Relaxed structures from a DFT study of Zr(NMe2)4 adsorbed on fluorinated bixbyite In2O3(111), with 3.4 bridging F per nm²

They can include metastable forms and reference structures, such as a clean host or a free molecule. Learned potentials proposed many of the starting structures, and made any amorphous part.

A slab (C8F12H24In48N4O66Zr), relaxed in r2SCAN+rVV10 with the first 43 atoms held:
163
Lattice="14.3236 0 0 -7.1618 12.4046 0 0 0 33" pbc="T T F"
F 4.151 0.143 5.001
F 12.12 3.526 5
F 5.206 8.733 5
F -0.077 6.39 5.285
F 1.662 9.144 5.285
F -1.592 9.274 5.285
O 3.451 6.006 5.653
O -3.689 6.41 5.653
O 0.231 12.391 5.653
O 8.844 3.03 5.839
O 5.36 3.228 5.839
O 7.274 6.145 5.839
O 10.521 0.148 5.889
O 2.026 3.216 5.889
O 8.93 9.039 5.889
In -1.907 5.341 6.19
In 3.485 8.084 6.189
In -1.586 11.382 6.19
In 3.672 1.929 6.34
In 7.034 1.99 6.258
In 10.812 2.217 6.339
In 9.079 5.097 6.258
In 5.365 5.315 6.258
In 6.994 8.256 6.339
In -0.003 8.269 6.433
In 1.715 5.209 6.535
In -3.512 8.311 6.535
In 1.789 11.287 6.535
In 0.351 2.24 6.654
In -5.401 10.977 6.654
In 5.042 11.591 6.654
O 1.878 0.639 6.799
O 12.827 1.309 6.797
O 6.772 10.455 6.797
O -0.246 4.362 7.107
O 3.502 10.012 7.106
O -3.265 10.432 7.107
O 5.278 0.785 7.202
O 11.001 4.179 7.202
O 5.2 7.438 7.201
O -1.668 7.31 7.318
O 1.661 7.307 7.317
O -0.001 10.191 7.318
O 7.337 2.225 8.332
O 5.46 4.941 8.319
O 8.724 5.191 8.333
O 3.481 2.348 8.527
O 7.442 8.21 8.535
O 10.55 1.835 8.569
O 1.94 4.886 8.702
O -3.924 8.274 8.697
O 1.974 11.645 8.737
O 0.297 2.018 8.834
O -5.558 11.142 8.819
O 5.25 11.652 8.846
In 2.068 0.868 9.135
In 6.88 10.185 9.131
In 5.416 1.304 9.192
In 12.544 1.345 9.164
In 10.492 4.028 9.207
In 5.571 7.073 9.205
In 7.158 4.118 9.348
In 0.018 4.151 9.294
In -3.587 10.33 9.292
In 3.826 4.223 9.448
In 3.557 10.345 9.38
In 8.77 1.182 9.549
In 1.799 6.949 9.482
In 8.896 6.968 9.459
In -2.071 7.39 9.461
In 0.286 10.466 9.485
O -1.624 9.534 9.739
O -0.29 6.259 9.776
O -1.904 3.4 9.899
O 1.923 9.026 9.86
O 5.181 9.062 9.928
O -3.255 12.376 9.924
O 6.876 0.08 10.103
O 10.84 5.904 10.126
O 3.779 6.403 10.095
O 5.598 3.046 10.377
O 8.871 3.28 10.379
O 6.996 6.02 10.375
O 7.221 10.462 11.248
O 1.673 0.981 11.274
O 12.669 0.956 11.337
O 0.276 3.946 11.503
O 3.333 4.075 11.455
O 9.035 7.461 11.459
O -3.898 10.207 11.479
O 9.095 0.774 11.645
O 0.311 10.252 11.703
O 3.605 10.695 11.661
O 1.515 6.944 11.809
O -1.891 7.632 11.771
In -1.785 9.693 11.923
In -1.663 3.125 12.045
In -0.338 6.067 11.953
In 5.387 9.415 12.079
In -7.124 12.387 12.125
In -3.694 12.351 12.085
In 2.044 9.082 12.165
In 7.175 0.042 12.251
In 3.529 6.047 12.279
In 10.655 6.337 12.312
In 1.901 2.925 12.446
In 8.756 9.287 12.414
In 8.918 2.986 12.453
In 5.212 3.183 12.452
In 7.277 6.294 12.452
In 10.925 0.265 12.564
O 3.877 8.085 12.668
O 10.902 2.436 12.842
O -1.978 5.105 12.78
O -1.854 11.608 12.78
O 7.012 2.138 12.898
O 8.951 5.067 12.896
O 5.472 5.238 12.89
O 3.662 1.84 13.013
O 6.948 8.314 13.016
F 0.1 1.874 13.334
F 5.709 11.349 13.305
F -5.514 11.424 13.312
F -4.112 8.147 13.632
F 2.21 4.715 13.663
H -0.499 8.252 13.96
F 1.147 11.659 13.97
H -0.412 10.016 14.264
N 1.455 8.995 14.403
H 1.375 6.865 14.509
C -0.01 9.045 14.554
H 8.796 1.352 14.701
H 4.801 8.486 14.727
N 10.625 0.243 14.835
H 2.955 7.572 14.869
C 1.885 7.712 14.988
H 12.402 1.391 15.096
H 10.241 2.325 15.074
C 9.744 1.367 15.241
H 5.428 12.051 15.373
C 11.921 0.491 15.501
Zr 2.329 10.791 15.468
H -0.301 8.862 15.596
H 5.992 9.446 15.619
C 5.033 8.916 15.701
H 7.026 0.055 15.916
H 1.644 7.673 16.058
N 3.978 9.801 16.14
H 9.512 1.296 16.314
H 5.175 8.088 16.41
H 11.768 0.667 16.573
H -1.08 11.374 16.941
C -0.139 11.937 16.874
N 1.009 11.053 16.999
C 4.273 10.349 17.457
H 5.256 10.837 17.478
H 7.014 0.288 17.672
H 3.537 11.109 17.758
H 4.262 9.569 18.231
H 1.794 9.595 18.3
C 0.983 10.323 18.251
H 0.038 9.772 18.36
H 1.071 10.993 19.118

A slab (C8F12H24In48N4O66Zr), relaxed in r2SCAN+rVV10 with the first 43 atoms held:
163
Lattice="14.3236 0 0 -7.1618 12.4046 0 0 0 33" pbc="T T F"
F 4.151 0.143 5.001
F 12.12 3.526 5
F 5.206 8.733 5
F -0.077 6.39 5.285
F 1.662 9.144 5.285
F -1.592 9.274 5.285
O 3.451 6.006 5.653
O -3.689 6.41 5.653
O 0.231 12.391 5.653
O 8.844 3.03 5.839
O 5.36 3.228 5.839
O 7.274 6.145 5.839
O 10.521 0.148 5.889
O 2.026 3.216 5.889
O 8.93 9.039 5.889
In -1.907 5.341 6.19
In 3.485 8.084 6.189
In -1.586 11.382 6.19
In 3.672 1.929 6.34
In 7.034 1.99 6.258
In 10.812 2.217 6.339
In 9.079 5.097 6.258
In 5.365 5.315 6.258
In 6.994 8.256 6.339
In -0.003 8.269 6.433
In 1.715 5.209 6.535
In -3.512 8.311 6.535
In 1.789 11.287 6.535
In 0.351 2.24 6.654
In -5.401 10.977 6.654
In 5.042 11.591 6.654
O 1.878 0.639 6.799
O 12.827 1.309 6.797
O 6.772 10.455 6.797
O -0.246 4.362 7.107
O 3.502 10.012 7.106
O -3.265 10.432 7.107
O 5.278 0.785 7.202
O 11.001 4.179 7.202
O 5.2 7.438 7.201
O -1.668 7.31 7.318
O 1.661 7.307 7.317
O -0.001 10.191 7.318
O 7.311 2.259 8.319
O 5.462 4.96 8.333
O 8.724 5.242 8.332
O 10.545 1.842 8.526
O 3.488 2.341 8.536
O 7.455 8.22 8.569
O 1.954 4.871 8.697
O -3.915 8.292 8.737
O 1.956 11.643 8.703
O 0.287 2.022 8.82
O -5.559 11.127 8.846
O 5.261 11.654 8.834
In 2.058 0.867 9.131
In 12.533 1.359 9.135
In 5.408 1.289 9.206
In 10.482 4.04 9.192
In 5.585 7.073 9.207
In 6.882 10.192 9.163
In 0.004 4.135 9.293
In 7.174 4.141 9.348
In 3.553 10.345 9.294
In 8.748 1.203 9.448
In -3.581 10.313 9.381
In 3.836 4.222 9.459
In 1.793 6.918 9.461
In 8.91 7.005 9.55
In -2.05 7.42 9.486
In 0.239 10.49 9.482
O -0.288 6.232 9.739
O 1.882 9.026 9.776
O -1.934 3.399 9.925
O 5.164 9.057 9.898
O -1.621 9.558 9.861
O -3.281 12.361 9.928
O 6.884 0.073 10.095
O 10.812 5.916 10.104
O 3.786 6.437 10.126
O 5.607 3.05 10.375
O 8.882 3.326 10.377
O 7.044 6.043 10.379
O 1.648 1.023 11.248
O 12.633 0.959 11.274
O 7.156 10.495 11.337
O 9.123 0.85 11.455
O 0.267 3.927 11.479
O 3.34 4.095 11.459
O 3.602 10.672 11.503
O 9.102 7.49 11.645
O -1.877 7.549 11.704
O -3.908 10.18 11.661
O 1.493 6.952 11.771
O 0.386 10.246 11.81
In -0.345 6.014 11.924
In 2.072 9.079 11.953
In 5.282 9.403 12.044
In -0.009 0.043 12.125
In -1.692 3.032 12.085
In -3.69 12.363 12.079
In -1.73 9.635 12.166
In 7.318 0.033 12.279
In 3.503 6.061 12.312
In 10.695 6.194 12.252
In 10.835 0.185 12.446
In 1.898 2.941 12.414
In 8.957 2.924 12.452
In 5.23 3.156 12.451
In 7.274 6.231 12.452
In 8.625 9.33 12.563
O -1.783 11.721 12.667
O -1.969 4.996 12.78
O 3.725 8.14 12.779
O 6.757 8.223 12.84
O 7.047 2.121 12.891
O 8.961 5.005 12.898
O 5.455 5.219 12.896
O 3.644 1.862 13.015
O 10.895 2.252 13.014
F 0.02 1.918 13.312
F 5.484 11.556 13.334
F -5.527 11.675 13.306
F 2.157 4.771 13.632
F 1.969 11.962 13.663
F -3.513 7.567 13.973
H 0.259 7.848 13.963
H -1.312 7.042 14.265
N -1.363 9.168 14.404
H 0.521 10.166 14.512
C -0.673 7.876 14.557
H 8.753 6.939 14.7
H -2.591 12.321 14.722
N 8.793 9.078 14.834
H -0.882 11.179 14.871
C -0.467 10.183 14.99
H 7.185 7.701 15.071
H 6.908 10.037 15.092
C 8.263 7.752 15.24
H -6.003 11.077 15.369
Zr -3.355 9.029 15.468
C 7.927 10.074 15.497
H 3.137 0.469 15.601
H -0.37 7.715 15.599
C -3.086 12.309 15.692
H 10.765 6.062 15.93
H -0.314 9.993 16.06
N -3.327 10.954 16.133
H 8.44 7.587 16.313
H 4.715 0.446 16.404
H 7.85 9.854 16.57
C -3.111 6.327 16.889
H -2.152 5.796 16.965
N -2.923 7.765 17.007
C -3.956 10.942 17.447
H -4.87 11.549 17.46
H 10.559 5.944 17.685
H -4.248 9.925 17.751
H -3.28 11.325 18.223
C -2.286 8.116 18.26
H -2.064 9.183 18.304
H -1.337 7.575 18.379
H -2.916 7.862 19.125

A slab (C8F12H24In48N4O66Zr), relaxed in r2SCAN+rVV10 with the first 43 atoms held:
163
Lattice="14.3236 0 0 -7.1618 12.4046 0 0 0 33" pbc="T T F"
F 4.151 0.143 5.001
F 12.12 3.526 5
F 5.206 8.733 5
F -0.077 6.39 5.285
F 1.662 9.144 5.285
F -1.592 9.274 5.285
O 3.451 6.006 5.653
O -3.689 6.41 5.653
O 0.231 12.391 5.653
O 8.844 3.03 5.839
O 5.36 3.228 5.839
O 7.274 6.145 5.839
O 10.521 0.148 5.889
O 2.026 3.216 5.889
O 8.93 9.039 5.889
In -1.907 5.341 6.19
In 3.485 8.084 6.189
In -1.586 11.382 6.19
In 3.672 1.929 6.34
In 7.034 1.99 6.258
In 10.812 2.217 6.339
In 9.079 5.097 6.258
In 5.365 5.315 6.258
In 6.994 8.256 6.339
In -0.003 8.269 6.433
In 1.715 5.209 6.535
In -3.512 8.311 6.535
In 1.789 11.287 6.535
In 0.351 2.24 6.654
In -5.401 10.977 6.654
In 5.042 11.591 6.654
O 1.878 0.639 6.799
O 12.827 1.309 6.797
O 6.772 10.455 6.797
O -0.246 4.362 7.107
O 3.502 10.012 7.106
O -3.265 10.432 7.107
O 5.278 0.785 7.202
O 11.001 4.179 7.202
O 5.2 7.438 7.201
O -1.668 7.31 7.318
O 1.661 7.307 7.317
O -0.001 10.191 7.318
O 7.31 2.27 8.312
O 5.476 4.955 8.329
O 8.746 5.253 8.345
O 10.565 1.835 8.509
O 3.483 2.362 8.522
O 7.463 8.221 8.555
O 1.911 4.891 8.721
O -3.909 8.284 8.722
O 1.966 11.619 8.695
O 0.299 2.041 8.831
O -5.554 11.126 8.83
O 5.261 11.648 8.826
In 2.055 0.871 9.115
In 12.55 1.351 9.121
In 6.88 10.191 9.14
In 5.426 1.305 9.197
In 10.505 4.063 9.204
In 5.578 7.078 9.2
In -3.555 10.32 9.34
In 3.566 10.333 9.3
In 8.761 1.187 9.396
In -0.009 4.175 9.358
In 3.829 4.234 9.439
In 7.185 4.152 9.365
In -2.063 7.366 9.448
In 1.753 6.917 9.503
In 8.909 7.007 9.548
In 0.236 10.447 9.495
O 1.883 9.025 9.777
O -1.923 3.383 9.902
O -0.344 6.272 9.926
O 5.181 9.048 9.925
O -1.622 9.429 9.943
O -3.272 12.385 9.863
O 6.894 0.036 10.039
O 3.78 6.426 10.094
O 10.838 5.952 10.175
O 8.905 3.292 10.325
O 5.624 3.053 10.374
O 7.023 6.074 10.385
O 12.653 0.935 11.267
O 1.649 0.978 11.267
O 7.159 10.487 11.283
O 9.135 0.821 11.404
O 3.348 4.073 11.432
O -3.911 10.274 11.518
O 3.619 10.655 11.502
O 0.27 3.934 11.552
O 9.098 7.473 11.62
O 1.551 6.959 11.763
O 0.376 10.217 11.838
In 3.473 0.011 12.017
In 2.11 9.072 11.954
In -1.698 2.992 12.054
In 5.354 9.412 12.089
In 7.347 0.021 12.234
In 14.318 0.004 12.155
In -1.812 9.749 12.21
In -0.303 6.035 12.255
In 3.524 6.061 12.275
In 10.838 0.161 12.427
In 1.905 2.938 12.416
In 8.934 2.862 12.392
In 5.234 3.158 12.447
In 10.56 6.114 12.39
In 8.723 9.364 12.426
In 7.225 6.296 12.469
O -1.891 7.645 12.454
O -1.777 11.826 12.515
O -2.071 4.919 12.652
O 8.786 4.918 12.738
O 3.806 8.141 12.76
O 7.035 2.085 12.863
O 5.442 5.235 12.885
O 3.635 1.868 13.027
O 10.875 2.212 12.996
O 6.919 8.329 13.01
F 0.032 1.864 13.328
F 5.493 11.498 13.317
F -5.63 11.433 13.353
F 2.291 4.758 13.637
F 1.974 11.952 13.636
F -4.027 8.701 13.837
H 0.782 8.283 14.191
H 0.323 10.131 14.261
N -0.277 6.479 14.483
N -1.765 9.848 14.647
H 9.968 4.212 14.669
H 1.789 6.925 14.709
Zr -2.193 7.694 14.744
H -2.729 11.737 14.673
N 10.471 6.259 14.777
C 0.81 7.4 14.835
H -0.531 11.551 14.825
H 8.835 7.619 14.933
C -0.457 10.463 14.94
H -0.788 4.488 14.992
H 11.669 4.507 14.972
H 8.405 5.894 15.055
H -3.788 10.368 15.078
H 0.907 4.903 15.248
C 10.669 4.861 15.198
C -2.787 10.771 15.184
C -0.115 5.278 15.324
C 9.158 6.653 15.307
H 0.729 7.746 15.875
H -0.112 10.278 15.962
H -2.607 10.965 16.246
H 10.465 4.746 16.266
H -0.322 5.5 16.376
H 9.2 6.71 16.402
N -2.025 7.763 16.828
H -2.455 5.702 17.078
H -1.441 9.761 17.195
C -2.286 6.6 17.663
C -1.611 8.83 17.72
H -1.434 6.396 18.329
H -3.162 6.76 18.307
H -0.686 8.566 18.255
H -2.377 9.015 18.487
